compound  symmetry  theory  compression modulus [GPa]
C5H13N3O5  P21  r²SCAN+rVV10  21
ScRuIrSi2  I-4m2  r²SCAN  189
Ti2TaNb  F-43m  r²SCAN  143
Hf3Ni2Ru  P4/mmm  r²SCAN  175
MnPd2Au6  C2/m  r²SCAN  154
Ca2Ir4GeSi3  P-4m2  r²SCAN  163
Eu2TiO5  Pnma  r²SCAN  136
Hf2Rh3Pt3  Pmmm  r²SCAN  249